chalcopyrite cadmium germanium phosphide(110) (d_slab = 10.1 Å) was studied in r2SCAN (remark: doubtful: it includes the strain energy of another functional's geometry), where its surface energy equals 0.73 J/m².
LiSbTe2(100) in P-421m (d_slab = 14.6 Å) was studied in SevenNet-0 (machine-learned potential), where its surface energy equals 0.15 J/m².